Simulation summary

According to r2SCAN+rVV10, a neutral Te atom on P's site in H-covered GaP(001), 2×2 reconstructed (one H on each dimer, 1.18 nm² cell) (remark: this method missed its lab check; includes a rearrangement of the surface) has a segregation energy from the ninth atomic layer to the top atomic layer (a covered site) (negative if favourable) of -0.84 eV.